{"compound": "a-SiO2 surface at a coverage of 4.1 Si-CH3 nm⁻²", "system": "etch step (*O)2Si(CH3)2 + HCl(g) → (*O)SiCl(CH3)2 + *OH (HCl breaking the Si-O back bond), cleavage of the 1.65 Å bond of the Si initially coordinated by O at 1.64 and 1.65 Å and C at 1.84 and 1.85 Å, cell area 1.45 nm²", "method": "r2SCAN+rVV10", "remark": "this method missed its lab check on barriers; may include the release of crowding strain; one patch of a glass that a learned potential made; one site of one small amorphous model", "intrinsic activation barrier (referenced to the adsorbed reactants) [eV]": 1.38, "E(TS) − E(separated reactants) [eV]": 1.06, "back-reaction barrier [eV]": 0.69}